Calculated properties

r2SCAN on r2SCAN+rVV10 geometries gives an isolated slab with 6 metal-atom layers built from bulk P42/nmc HfO₂ in the (110) orientation (indexed on a 3.6 × 3.6 × 5.2 Å cell, with 1 × (O replaced by 2 F) on each face per 26 Å² cell) (remark: not checked against measurements; it may have no barrier to the lower form; the bare film was held to its symmetry; only metastable) a reaction energy relative to the bare film per O replaced by 2 F, consuming HF and releasing H₂O (negative if favorable) of -2.721 eV.

r2SCAN+rVV10 gives an isolated slab with 8 metal-atom layers built from bulk P42/nmc ZrO₂ in the (100) orientation (indexed on a 3.6 × 3.6 × 5.2 Å cell, with 1 HF taken up on each face per 37 Å² cell) (remark: not checked against measurements; rough, as the bare film leaves this phase) a binding energy per adsorbed HF relative to the pristine film (negative for favorable binding) of -2.146 eV.

HSE06 on r2SCAN+rVV10 geometries predicts that a vacuum-separated Hf₀.₅Zr₀.₅O₂ (001) slab containing 6 cation planes and constructed from the non-centrosymmetric orthorhombic structure (space group Pca2_1) (polar axis c, Hf and Zr in alternate planes, with 2 × (OH⁻ added on the positive face and H⁺ added on the negative face) per 26 Å² cell, faces named by its polarization as cut) (remark: not checked against measurements; the film left that phase as it relaxed, and what it became depends on the search; rough, as the bare film leaves this phase) has a ΔE_rxn per pair of charges added to the faces (clean-slab reference, H₂O consumed, exothermic if negative) of -1.990 eV.